compound, symmetry, functional, formation energy from the elements [eV atom⁻¹]
orthorhombic Ni3CoHf4Si4, Pmm2, r²SCAN+rVV10, -0.4
trigonal Hg5MgSeTe5, P3m1, PET-OMat-S (machine-learned potential), -0.3